Simulation summary

PET-OMat-S (machine-learned potential) gives W₂IrRh (I4/mmm, No. 139) a heat of formation of -0.23 eV atom⁻¹. MS1 gives a SrLa₇(010) slab (Immm, No. 71) (11.4 Å film) a workfunction of 2.82 eV. WC predicts that Mg2Al3InTe8 (Pm) has a hole effective mass (harmonic mean over directions) of 0.485 m₀. HSE12 predicts that the (100) surface plane of cesium tetrabromogallate (CsGaBr₄) (Pnma, No. 62) (12.2 Å film) has a theoretical E_g^dir of 5.173 eV. MACE-MPA-0 (machine-learned potential) gives Ca₂Pt₂In (C2/c, No. 15) an atomic volume of 23.2 Å^3/atom. PBEsol predicts that Mg₄Zn₄TeSSe₆ (Cm, No. 8) has a heat of formation of -0.90 eV atom⁻¹. r²SCAN predicts that BaSrTe₂ (R3m, No. 160) has a cell parameter a of 4.764 Å and a length of lattice vector c of 24.94 Å. LDA predicts that a MgVO₃(010) slab (Cmcm, No. 63) (5.1 Å film) has a valence band maximum below the vacuum level of 4.34 eV.